First-principles data

At the r2SCAN meta-GGA level, tetragonal B4Ir4Y (space group P4_2/n, #86) shows a 400–700 nm absorption cross section per volume of a sphere in water in the small-particle limit of 11 μm²/μm³ and a 700–1350 nm absorption cross section per volume of a sphere in water in the small-particle limit of 4.9 μm²/μm³.
At the r2SCAN meta-GGA level, orthorhombic LiNi3Si (space group Cmcm, #63) shows a 400–700 nm absorption cross section per volume of a sphere in water in the small-particle limit of 22 μm²/μm³ and a 700–1350 nm absorption cross section per volume of a sphere in water in the small-particle limit of 6.3 μm²/μm³.
At the r2SCAN+rVV10 level, Sn3SeS2 (space group Immm) shows a 400–700 nm absorption cross section per volume of a sphere in water in the small-particle limit of 8.2 μm²/μm³ and a 700–1350 nm absorption cross section per volume of a sphere in water in the small-particle limit of 2.4 μm²/μm³.
At the r2SCAN meta-GGA level, hexagonal BPt3 (space group P6_322, #182) shows a 400–700 nm absorption cross section per volume of a sphere in water in the small-particle limit of 19 μm²/μm³ and a 700–1350 nm absorption cross section per volume of a sphere in water in the small-particle limit of 4.7 μm²/μm³.
According to r2SCAN meta-GGA, Sr2PtAu2 (space group C2/m) has a 400–700 nm absorption cross section per volume of a sphere in water in the small-particle limit of 19 μm²/μm³ and a 700–1350 nm absorption cross section per volume of a sphere in water in the small-particle limit of 10 μm²/μm³.
According to r2SCAN meta-GGA, tetragonal Ba2NiZn4 (space group I4/mmm, #139) has a 400–700 nm absorption cross section per volume of a sphere in water in the small-particle limit of 18 μm²/μm³ and a 700–1350 nm absorption cross section per volume of a sphere in water in the small-particle limit of 7.8 μm²/μm³.
According to r2SCAN meta-GGA, tetragonal AsCu2S4Zn (space group I-42m, #121) has a 400–700 nm absorption cross section per volume of a sphere in water in the small-particle limit of 9.7 μm²/μm³ and a 700–1350 nm absorption cross section per volume of a sphere in water in the small-particle limit of 4.6 μm²/μm³.
According to r2SCAN meta-GGA, In3O3N (space group Ima2) has a 400–700 nm absorption cross section per volume of a sphere in water in the small-particle limit of 4.0 μm²/μm³ and a 700–1350 nm absorption cross section per volume of a sphere in water in the small-particle limit of 1.4 μm²/μm³.